With r2SCAN meta-GGA, we obtain for a neutral Ge vacancy in Co2AlGe in P4/mmm (32-atom cell) a DOS near E_F (about ±0.4 eV) of 0.454 states/eV per atom.

Calculations on an As atom occupying a Ge lattice site (As_Ge) (9-fold site) in NiCo2Ge2 in Pmma, #51 (1 in 12) with r²SCAN+SOC yield a DOS near E_F (about ±0.4 eV) of 0.650 states/eV per atom.

Calculations on SrY2Sn9 in P4/mmm, #123 with HSE06 hybrid DFT yield a DOS near E_F (about ±0.4 eV) of 0.415 states/eV per atom.

With HSE06 hybrid DFT, we obtain for an Y atom occupying a La lattice site (Y_La) in LaIrAl6 in P4/mmm, #123 (1 in 4) a DOS near E_F (about ±0.4 eV) of 0.263 states/eV per atom.

Calculations on Mg4NiAu2 in R-3m with DFT-LDA yield a DOS near E_F (about ±0.4 eV) of 0.368 states/eV per atom.

Calculations on TiTaO4 in Cmm2 with DFT (PBEsol) yield a DOS near E_F (about ±0.4 eV) of 0.445 states/eV per atom, a spin polarization near E_F of 33.25 % and a maximum atom-resolved spin moment of 0.534 Bohr magnetons.

With rVV10, we obtain for a neutral Se monovacancy (V_Se) (site 4 of 5) in Zr2TaSe5Te in P1, #1 (36-atom cell) a DOS near E_F (about ±0.4 eV) of 0.416 states/eV per atom.

Calculations on a vanadium atom occupying a Cu lattice site in θ-Al2Cu (12.5% V) with SG4 yield a DOS near E_F (about ±0.4 eV) of 0.418 states/eV per atom.